Simulation summary

formula	space group	system	functional	remark	common logarithm of the vacancy content per matrix atom that puts half of the P in P–vacancy complexes at 100 °C	common logarithm of the vacancy content per matrix atom that puts half of the P in P–vacancy complexes at 400 °C	common logarithm of the vacancy content per matrix atom that puts half of the P in P–vacancy complexes at 800 °C
IrSi	Pnma	P trapped at a vacancy of Ir	r²SCAN	not checked against measurements; the lowest interstitial has a host atom off its site, which may take a high barrier to reach; in the undisturbed crystal it would dissolve less, bind to vacancies more strongly and perhaps move faster	-25.2	-13.8	-8.6